Simulation summary

a collision-limit estimate on PBE0-D3(BJ) predicts that the gas-phase reaction MoCl5(NHtBu) → MoCl5 + NHtBu (remark: not checked against measurements) has a log10 of an upper bound on the high-pressure rate constant in s⁻¹ at 200 °C of 5.6, a log10 of an upper bound on the high-pressure rate constant in s⁻¹ at 300 °C of 8.1 and a log10 of an upper bound on the high-pressure rate constant in s⁻¹ at 400 °C of 9.9.